Hf2VC3 (P-3m1) by PET-OMat-S (machine-learned potential) -> G$_{VRH}$ 174.2 GPa, Hill-averaged Young's modulus 423.6 GPa, elastic stiffness coefficient c$_{11}$ 472.3 GPa, elastic stiffness coefficient c$_{12}$ 135.3 GPa, elastic stiffness coefficient c$_{13}$ 140.9 GPa, elastic stiffness coefficient c$_{33}$ 454.8 GPa
CaBe2N2 (I4/mcm), (100) surface, 8.3 Å film by TASK -> calculated bandgap energy 3.49 eV